Computed values

w-ZnO with 2.08% Ce and 2.08% compensating vacancies on the cation sublattice, cell and ions relaxed to zero stress, single Zn₄₆CeO₄₈ SQS cell / r2SCAN+rVV10 / mean in-plane Born effective charge of Zn (plane normal to c) 2.08 e / mean Z*_33 of Zn (3 ∥ c) 2.14 e / mean in-plane Born effective charge of Ce (plane normal to c) 5.11 e / mean Z*_33 of Ce (3 ∥ c) 5.36 e / mean in-plane Born effective charge of O (plane normal to c) -2.10 e / mean Z*_33 of O (3 ∥ c) -2.17 e